| formula | symmetry | method | result |
|---|---|---|---|
| ZnGa$_{2}$Cl$_{4}$(111) surface | P2$_{1}$/c | r²SCAN+rVV10 | γ$_{surf}$ 0.2 J m⁻² |
| KGdO$_{2}$(0001) surface | R-3m | r²SCAN+rVV10 | γ$_{surf}$ 0.9 J m⁻² |
| Cs$_{2}$Hg$_{3}$Te$_{4}$ | Ibam | r²SCAN+rVV10 | weighted surface energy of the Wulff shape 0.26 J m⁻²; flatness of the equilibrium crystal habit 1.11; elongation of the Wulff polyhedron 1.25; equilibrium morphology sphericity 0.93; E$_{form}$ (5 nm NP) -0.549 eV atom⁻¹ |
| Al2SnSe4 | Cccm | DFT-HSE06 | calculated band-gap energy 2.4 eV |